BiSb3SeTe5, neutral v_Sb (site 3 of 3) in a sheet, cell size N_atoms = 20 | DFT-r2SCAN (remark: doubtful) | E_vac − EF: 4.38 eV
SbVO4 (P21/c), (001) surface, 7.7 Å film | DFT-PBEsol (remark: not the ground state) | E_vac − EF: 5.01 eV
Pd3MgP, thin film exposing the (010) face, film thickness ~8 Å, plane indexed on the ordered lattice, Zn replacing the outermost Mg atoms | DFT-HSE06 | E_vac − EF: 4.88 eV
TcRb2Br2I4 (001) (C2/m, monoclinic), film thickness 6.3 Å | r2SCAN+SOC (remark: doubtful: a label or description may not fit the structure that was computed) | E_vac − EF: 5.29 eV
ZrYB4 (11-20) (P6/mmm, hexagonal), film thickness 9.6 Å | HSEsol | E_vac − EF: 3.42 eV
Sc2As (101) (P4/nmm, tetragonal), film thickness 13.9 Å | OFR2 | E_vac − EF: 3.04 eV
HfNb2MoC4 (C2/m), (010) surface, 4.7 Å film | DFT-PBEsol | E_vac − EF: 4.06 eV
CoGe (Pnma), (001) surface, 9.1 Å film | DFT (LDA) | E_vac − EF: 4.47 eV
SnSeTe (C2/m), (110) surface, 15.1 Å film | DFT-PBEsol | E_vac − EF: 4.70 eV
Ir5Ti6 (010) (Cmmm, orthorhombic), film thickness 6.3 Å | DFT-r2SCAN | E_vac − EF: 4.44 eV
RhPt4 (I4/m), (110) surface, 13.1 Å film | SOGGA | E_vac − EF: 5.28 eV
Ni2TeSe3, neutral Ni vacancy (next to 4 Se and 2 Te) in a sheet, 36-atom cell | DFT-PBEsol | E_vac − EF: 4.86 eV
WTi4 (010) (P2_1/m, monoclinic), film thickness 6.9 Å | HISS | E_vac − EF: 4.63 eV
SrNiGe2 (Cmmm), (100) surface, 4.1 Å film | WC (remark: doubtful: the cells may differ in a second way, such as a distortion that only some of them made, so their differences needn't come from the stated change) | E_vac − EF: 2.93 eV
FeRuP4 (110) (P2/m, monoclinic), film thickness 7.3 Å | DFT-r2SCAN | E_vac − EF: 4.97 eV
HfTiCu (P4/nmm), (110) surface, 10.8 Å film | DFT (LDA) | E_vac − EF: 4.12 eV
Hf4ScN4 (001) (I4/m, tetragonal), film thickness 9.0 Å | DFT-HSE06 | E_vac − EF: 2.40 eV
CaMg2Cu4, (100) film, about 13 Å thick (on the ordered crystal's own axes), with Li for the outermost Cu | DFT-r2SCAN | E_vac − EF: 2.93 eV
Cu3AuPd2 (110) (P4/mmm, tetragonal), film thickness 8.6 Å | r2SCAN+rVV10 | E_vac − EF: 5.07 eV
CuCo2Ti2 (100) (P4/mbm, tetragonal), film thickness 6.7 Å | DFT-PBEsol | E_vac − EF: 3.78 eV
NiLi2O3 (010) (C2/m, monoclinic), film thickness 8.4 Å | DFT-PBEsol | E_vac − EF: 5.50 eV
Nb2Ti3C4 (001) (C2/m, monoclinic), film thickness 13.1 Å | N12 | E_vac − EF: 3.08 eV
PdPt3V2 (010) (Cmmm, orthorhombic), film thickness 11.4 Å | DFT-PBEsol | E_vac − EF: 5.07 eV
Ag4AuBa5 (110) (P4/mmm, tetragonal), film thickness 11.3 Å | mBEEF | E_vac − EF: 2.34 eV
Mo3V (010) (Immm, orthorhombic), film thickness 8.7 Å | DFT-PBEsol | E_vac − EF: 4.68 eV
Ti6C5, thin film exposing the (110) face, about 9 Å thick, with hafnium in place of the outermost titanium | DFT-HSE06 | E_vac − EF: 2.42 eV
SnAu5Y6 (010) (Cmmm, orthorhombic), film thickness 7.6 Å | r2SCAN+D3(BJ) | E_vac − EF: 3.34 eV
CsF2 (001) (I4/mmm, tetragonal), film thickness 7.1 Å | vdW-DF3-opt1 | E_vac − EF: 7.31 eV
GaTi3 (100) (Pmmn, orthorhombic), film thickness 4.6 Å | DFT-r2SCAN | E_vac − EF: 4.44 eV
Al2Ru3W, thin film exposing the (110) face, approximately 8 Å thick, {110} in cubic notation | DFT-HSE06 | E_vac − EF: 4.93 eV
CuRh (100) (I4_1/amd, tetragonal), film thickness 11.1 Å | HSE12 | E_vac − EF: 5.07 eV
Zn5Zr2Sc (100) (I4/mmm, tetragonal), film thickness 4.4 Å | DFT-HSE06 | E_vac − EF: 3.91 eV